r2SCAN ΔSCF on r2SCAN+rVV10 geometries predicts that a surface O atom (bonded to Si, and to W of the adsorbate; level with the adsorbate-free surface's top heavy atom) beside the adsorbed product of the step O-WF5* + N2H4 → O-WF4(NHNH2)* + HF (earlier: WF6 binds at O-H and loses F as HF) on SiO2(101) (α-cristobalite, single SiOH: 4.9 nm⁻²) (coverage 0.61 per nm²) (remark: its lab check passed, but had no case like this; the product may have lower forms) has a binding energy E_b of the oxygen 1s level with respect to the vacuum level of the surface without adsorbates (calibrated to one measured line) of 537.81 eV, a XPS chemical shift of O 1s from the substrate component of -0.16 eV, an initial-state contribution to the O 1s core-level shift relative to the substrate peak of 0.56 eV and a ΔBE_final(O 1s) vs. substrate peak of -0.72 eV.
PBEsol ΔSCF on r2SCAN+rVV10 geometries gives a surface O atom (bonded to Hf, and to Zr of the adsorbate; accepting an H bond from O; level with the adsorbate-free surface's top heavy atom) beside the adsorbed product of the step O-Zr(NMe2)3* + H2O → O-Zr(NMe2)2(OH)* + HNMe2 (earlier: Zr(NMe2)4 binds at O-H and loses NMe2 as HNMe2) on hydroxylated monoclinic HfO2 (-111) facet with 2.3 terminal OH and 2.3 μ-OH groups per nm² (coverage 0.76 per nm²) (remark: its lab check passed, but had no case like this; the product may have lower forms) a binding energy E_b of the oxygen 1s level with respect to the vacuum level of the surface without adsorbates (calibrated to one measured line) of 535.04 eV and a XPS chemical shift of O 1s from the substrate component of -0.30 eV.